Computed values

RPBE-D3//r2SCAN+rVV10 run on Ta(NtBu)(NEt2)3 adsorbed on Ge(100)-(2×1), with one OH and one H on each dimer, and every OH on the same side of the row, coverage 0.39 per nm², reacted: TaC16H40N4 (with H from the surface, on O) (remark: not checked against measurements; other products may be lower) finished: adsorption energy of the reacted state relative to the gas-phase molecule (negative if exothermic) = -1.66 eV
rev-vdW-DF2//r2SCAN+rVV10 run on XeF2 adsorbed on amorphous HfO2 with 6.7 F per nm², coverage 0.84 per nm², reacted: split into Xe (unbound) and 2 × F (on Hf), 2 Xe-F bonds opened (remark: not checked against measurements; one small patch, and a learned potential made the glass; the surface is metastable, as it has a lower form; other products may be lower) finished: adsorption energy of the reacted state relative to the gas-phase molecule (negative if exothermic) = -2.03 eV